Simulation summary

DFT (PBEsol) predicts that V_Zr^{×} in ZrCoBi (F-43m) (24-atom simulation cell) (remark: doubtful: the moment doesn't fit the electron count, so bands are partly filled on this k-mesh) has a total spin moment per cell of 2.435 μ_B and a largest atomic spin magnetic moment of 0.595 μ_B. PBE+D3(BJ) predicts that a freestanding sheet of GeAsSe (Pnna) (1-layer-thick film) (remark: doubtful) has a hole effective mass (harmonic mean over directions) of 2.722 m0. DFT (PBE) gives the D0a TaNi3(001) surface (9.1 Å slab) a DOS near E_F (about ±0.2 eV) of 0.627 states/eV per atom. BLYP+D3 gives a freestanding sheet of La2GeBr2 (R-3m) (1-layer-thick film) a CBM depth below vacuum of 3.91 eV. DFT (PBE) predicts that TiGeSi (C2/c) has a heat of formation of -0.47 eV/atom. DFT (PBE) gives Nb_Li^{×} in ilmenite-type lithium metaniobate (40-atom simulation cell) a total spin moment per cell of 1.999 μ_B. DFT (PBE) gives V_O^{×} (site 1 of 4) in Mg7ZnO8 (C2/m) (relative to the pure elements, supercell of 32 atoms) a ΔE_f of 6.67 eV. PET-OMat-S (machine-learned potential) gives V_Bi^{×} in Ga2AsBi (C222) (-1.5% biaxial strain in the (110) plane of the ordered structure, 32-atom supercell, referenced to the pure elements) a ΔE_f of 1.06 eV.